First-principles data

Calculations on a neutral Co interstitial defect (Co_i) in 4H-silicon carbide (supercell size: 72 atoms) with M08-SO yield a total spin magnetic moment of the cell of 1 μB and a highest spin moment of any atom of 0.895 μB.

Calculations on vanadium on the Ge site in orthorhombic copper germanate (site fraction 1/8) with DFT-LDA (remark: not the ground state; doubtful) yield a total spin magnetic moment of the cell of 0.000 μB and a highest spin moment of any atom of 0.000 μB.

With DFT (PBEsol), we obtain for a neutral H interstitial defect (H_i) in BrLuS [Pmmn] (supercell size: 24 atoms) a total spin magnetic moment of the cell of 1 μB and a highest spin moment of any atom of 0.284 μB.

Calculations on Fe on the Mg site (Fe_Mg) in GeLa2MgO6 [R-3] (site fraction 1/4) with DFT (PBEsol) yield a total spin magnetic moment of the cell of 4 μB and a highest spin moment of any atom of 3.384 μB.

Calculations on P on the O site (P_O) in cubic double perovskite strontium aluminum niobate (site fraction 1/24) with GAM yield a total spin magnetic moment of the cell of 1.001 μB and a highest spin moment of any atom of 0.325 μB.

Calculations on Bi on the Si site (Bi_Si) in InSiTe3 [P-31m] (x_Bi = 25%) with r2SCAN+D4 (remark: doubtful) yield a total spin magnetic moment of the cell of 1 μB and a highest spin moment of any atom of 0.248 μB.

With DD-PBE0, we obtain for Ba on the La site (Ba_La) in AcK2LaS4 [P2/m] (site fraction 1/4) (remark: doubtful) a total spin magnetic moment of the cell of 1 μB.

Calculations on Hf on the Ta site (Hf_Ta) in BiLi2O6Ta [R3] (site fraction 1/7) with DFT (r2SCAN) yield a total spin magnetic moment of the cell of 1 μB and a highest spin moment of any atom of 0.053 μB.

With DFT (r2SCAN), we obtain for a neutral Bi-site vacancy (V_Bi) in a sheet of Bi2F8Ni (supercell size: 33 atoms) a total spin magnetic moment of the cell of 7 μB and a highest spin moment of any atom of 1.946 μB.

Calculations on Pb substituting for S (site 3 of 3) in TiS3 [P21/m] (1 in 24) with rVV10 (remark: doubtful: the moment doesn't fit the electron count, so bands are partly filled on this k-mesh) yield a total spin magnetic moment of the cell of 1.824 μB and a highest spin moment of any atom of 0.335 μB.

Calculations on W on the Bi site (W_Bi) in Bi2GeTe4 [R-3m] (site fraction 1/8) with DFT-LDA yield a total spin magnetic moment of the cell of 2.997 μB and a highest spin moment of any atom of 1.901 μB.

With PBEsol+U, we obtain for AgO21Ti7Zn6 [R3] (large pair separation) a total spin magnetic moment of the cell of 2 μB and a highest spin moment of any atom of 0.639 μB.

With N12, we obtain for Mn on the Ti site (Mn_Ti) in ilmenite nickel titanate [R-3] (x_Mn = 7.14%) (remark: not the ground state; doubtful) a total spin magnetic moment of the cell of 27 μB and a highest spin moment of any atom of 1.475 μB.

Calculations on a neutral Mg interstitial in Mg2SeTe [R-3m] (52-atom cell) with PBEsol+D3 (remark: doubtful) yield a total spin magnetic moment of the cell of 0.000 μB.

Calculations on a neutral B interstitial defect (B_i) in SSb3Te2 [P-3m1] (supercell size: 48 atoms) with r2SCAN+D4 (remark: doubtful: the moment doesn't fit the electron count, so bands are partly filled on this k-mesh) yield a total spin magnetic moment of the cell of 0.590 μB and a highest spin moment of any atom of 0.054 μB.

With DFT (r2SCAN), we obtain for Ni on the Ga site (Ni_Ga) (6-fold site) in β-gallium oxide (x_Ni = 12.5%) a total spin magnetic moment of the cell of 1 μB and a highest spin moment of any atom of 0.886 μB.

With DFT (r2SCAN), we obtain for a neutral As interstitial in Al6P4AsSb [Pm] (48-atom cell) a total spin magnetic moment of the cell of 0.999 μB and a highest spin moment of any atom of 0.194 μB.

Calculations on Pt on the vanadium site (Pt_V) in B-vanadium pentoxide (x_Pt = 25%) with r2SCAN+SOC yield a total spin magnetic moment of the cell of 0.920 μB, a highest spin moment of any atom of 0.338 μB and a maximum on-site orbital magnetic moment (absolute value) of 0.034 μB.

Calculations on Na on the Ca site (Na_Ca) in CaF8Sr3 [I4/mmm] (site fraction 1/4) with DFT (PBEsol) yield a total spin magnetic moment of the cell of 0.978 μB and a highest spin moment of any atom of 0.075 μB.

With DFT (PBEsol), we obtain for vanadium on the Ti site in potassium metatitanate [Cmcm] (site fraction 1/6) a total spin magnetic moment of the cell of 1 μB and a highest spin moment of any atom of 0.683 μB.

With DFT (PBEsol), we obtain for Pd on the Ir site (Pd_Ir) (next to 12 Ir) in CrIr7 [Fm-3m] (site fraction 1/28) (remark: doubtful) a total spin magnetic moment of the cell of 5.357 μB.

With PBEsol+U, we obtain for Sb on the Se site (Sb_Se) (site 2 of 2) in BiCu2LaO2Se2 [P4mm] (site fraction 1/8) (remark: doubtful) a total spin magnetic moment of the cell of 0.254 μB and a highest spin moment of any atom of 0.034 μB.

With DFT (r2SCAN), we obtain for a neutral Ca antisite on the Th site (Ca_Th) in CaI6Th [R-3] (supercell size: 32 atoms) a total spin magnetic moment of the cell of 2 μB and a highest spin moment of any atom of 0.208 μB.

Calculations on Au on the Mg site (Au_Mg) (site 2 of 2) in HgMgS2 [Cm] (site fraction 1/8) with GAM yield a total spin magnetic moment of the cell of 0.999 μB and a highest spin moment of any atom of 0.256 μB.

With Hartree-Fock, we obtain for As substituting for P in Sr2CuP2O8 [C2/m] (1 in 4) (remark: not the ground state) a total spin magnetic moment of the cell of 2 μB and a highest spin moment of any atom of 0.942 μB.

Calculations on P on the N site (P_N) in Fe3NPt [R-3m] (site fraction 1/7) with HISS yield a total spin magnetic moment of the cell of 66.11 μB and a highest spin moment of any atom of 3.132 μB.

With DFT (PBEsol), we obtain for Zn substituting for Ti in β-Al2TiO5 [Cmcm] (1 in 6) (remark: doubtful: the moment doesn't fit the electron count, so bands are partly filled on this k-mesh) a total spin magnetic moment of the cell of 0.887 μB and a highest spin moment of any atom of 0.145 μB.

With r2SCAN+D3(BJ), we obtain for a neutral Cl vacancy (site 1 of 3) in TiCl3 [C2/c] (32-atom cell) a total spin magnetic moment of the cell of 9 μB and a highest spin moment of any atom of 1.177 μB.

Calculations on Cu on the Cd site (Cu_Cd) in Cd2OSe [I-42d] (site fraction 1/16) with r2SCAN+D3(BJ) yield a total spin magnetic moment of the cell of 1 μB and a highest spin moment of any atom of 0.440 μB.

With DFT (r2SCAN), we obtain for Au on the Zn site (Au_Zn) in wurtz-kesterite Li2S4SnZn (x_Au = 25%) a total spin magnetic moment of the cell of 1 μB and a highest spin moment of any atom of 0.281 μB.

With DFT (r2SCAN), we obtain for a neutral O interstitial defect (O_i) in Co3Fe [I4/mmm] (supercell size: 32 atoms) (remark: doubtful) a total spin magnetic moment of the cell of 65.34 μB.

Calculations on a neutral Zn-site vacancy (V_Zn) in O3Sr2Zn [Immm] (supercell size: 30 atoms) with r2SCAN+rVV10 yield a total spin magnetic moment of the cell of 2 μB and a highest spin moment of any atom of 0.241 μB.